First-principles data

r2SCAN gives Cu substituting for Rh at the Σ3 (111)[1-10] symmetric tilt grain boundary in CsCl-type RhAl (substituting on the most open Rh site, one solute atom per 0.61 nm²) (remark: not checked against measurements) a segregation energy from a substitutional site in bulk RhAl (negative if bound) of -0.29 eV.